{"compound": "PtCl2(CO) adspecies on the Si-terminated (011) surface of PtSi (cell axes b < a < c)", "method": "optB88-vdW//rev-vdW-DF2", "remark": "the same calculation in rev-vdW-DF2 missed its lab check", "formation energy with Pt(s), CH4(g), H2O(g), HCl(g) and H2(g) as reference species [eV]": -0.19}
{"compound": "F interstitial defect in amorphous InGaZnO4, cooling rate = 270 K/ps", "system": "site occupied as fluoride at defect charge -1, F lying 2.05 and 2.07 Å from two Ga cations and 2.12 Å from one Zn, electron chemical potential at the CBM, ½F2 reference state", "method": "DD-PBE0", "remark": "a learned potential made the glass; not checked against measurements; one site in one model; includes a lasting rearrangement of the glass", "formation energy in charge state -1 [eV]": -3.68}
{"compound": "F_i defect in amorphous In-Ga-Zn oxide, cation ratio In:Ga:Zn = 3:1:2", "system": "site occupied as fluoride at defect charge -1, In cations 2.09, 2.30 and 2.56 Å from F, electron chemical potential at the CBM, ½F2 reference state", "method": "HSE06 (relaxed in HSE06)", "remark": "a learned potential made the glass; not checked against measurements; one site in one model", "formation energy in charge state -1 [eV]": -2.73}
{"compound": "O(ads) on Ru(0001) with an existing C2H5 coverage of 5.9 nm⁻²", "system": "1.02 nm² of surface per periodic cell", "method": "optB88-vdW//rev-vdW-DF2", "remark": "the same calculation in rev-vdW-DF2 missed its lab check on clean surfaces", "formation energy (reference species: H2O(g), H2(g)) [eV]": -0.53, "change in E_ads with respect to the pristine surface (positive = less strongly bound) [eV]": 0.16}
{"compound": "SiClN(CH3)2 on the Co/Si-terminated (100) surface of CoSi", "method": "optB88-vdW//rev-vdW-DF2", "remark": "the same calculation in rev-vdW-DF2 missed its lab check", "formation energy with gas-phase CH4, NH3, SiH4, HCl and H2 molecules as reference [eV]": -0.84}
{"compound": "Ti(HCl)(NH2)Cl2 adsorbed on N/Ti-terminated TiN(100)", "method": "optB88-vdW//rev-vdW-DF2", "remark": "the same calculation in rev-vdW-DF2 missed its lab check", "ΔE_form (ref. Ti(s), HCl(g), NH3(g), H2(g)) [eV]": -6.20}
{"compound": "CH3CH2CH2C on the Al/Sc-terminated (111) surface of Al3Sc", "method": "RPBE//rev-vdW-DF2", "remark": "the same calculation in rev-vdW-DF2 missed its lab check", "formation energy (reference species: CH4(g), H2(g)) [eV]": 4.29}
{"compound": "In on As's site near the interface of Al2O3 on In-terminated InAs(001)", "system": "5.1 Å into the InAs from interface 1, the upper cation-terminated (001) face of InAs against Al2O3, at a site bonded to 4 In, Fermi level at the VBM of InAs, against tetragonal In and grey As", "method": "r2SCAN", "remark": "one site in one model; not checked against measurements", "defect formation energy in charge state -1 [eV]": 2.56, "defect formation energy in charge state -2 [eV]": 3.27}